Simulation summary

Formula	Symmetry	Case	Functional	Result	experiment
Sn2SbI	P-6m2, #187	-	LDA	wavenumber of the lowest-lying optical phonon at the Brillouin zone centre (negative if imaginary) 56.33 cm-1	-
CdPbTe2	R3m, #160	-	PW91	wavenumber of the lowest-lying optical phonon at the Brillouin zone centre (negative if imaginary) 13.17 cm-1	-
rutile ZnF2	P42/mnm, #136	uniaxially strained by -3% along [001]	PBE	wavenumber of the lowest-lying optical phonon at the Brillouin zone centre (negative if imaginary) 64.20 cm-1; relative permittivity εr (electronic contribution, averaged over directions) 2.530; direction-averaged n(0) 1.591; ne − no 0.027	unstrained ZnF2 (rutile, P42/mnm): refractive index = 1.497 (single crystal)
AlN	-	-	revPBE	wavenumber of the lowest-lying optical phonon at the Brillouin zone centre (negative if imaginary) 236.7 cm-1; relative permittivity εr (electronic contribution, averaged over directions) 4.555; direction-averaged n(0) 2.134; ne − no 0.051	electronic permittivity = 4.6, refractive index = 2.15 (at 413.3 nm)